Q: What does r2SCAN meta-GGA give for La₃GaN (100) in Imma?
A: The surface energy σ is 0.91 J m-2.

Q: What does r2SCAN+rVV10 give for tetragonal SiS2 in I-42d?
A: The effective hole mass m_h* along the direction of smallest mass is 1.28 m₀, the effective hole mass m_h* along the direction of largest mass is 1.31 m₀, the energy separation between the VBM and the opposite-spin valence band edge is 0.00 eV and the splitting between the top two valence bands at the VBM is 0.64 eV.